Simulation summary

Task: estimate the r2SCAN meta-GGA result for the cesium lutetium sulfide CsLuS2 in P63/mmc, no. 194.
Answer: shear modulus 29 GPa and elastic modulus (E) 73 GPa

Task: estimate the r²SCAN+DMFT at 600 K with J = 0.3 eV and a fixed double counting result for full-Heusler Co2MnGa (j: 0.3, double counting: fixed, bands: r2scan, kelvin: 600).
Answer: relative resistivity variation (assumed scattering rate 1/τ → 0.1/τ) 26 %, DMFT-calculated S²/ρ in the PM phase at 600 K 4.7 μW/(cm K²) and paramagnetic-state electron thermal conductivity at 600 K from dynamical mean-field theory 11.4 W m-1 K-1